near-interfacial V_O in an amorphous Al₂O₃/InGaZn₄O₇ bilayer, both layers amorphous, z = 1.4 Å into a-InGaZn₄O₇ (z = 0 at interface 2), bonding neighbors: 2 In, 2 Zn
functional: HISS
remark: one site in one model; a metastable level in HSE06; the glass itself may hold the carrier; the same calculation in HSE06 missed its lab check
transition level above valence band of amorphous InGaZn4O7 (+1/0): 2.59 eV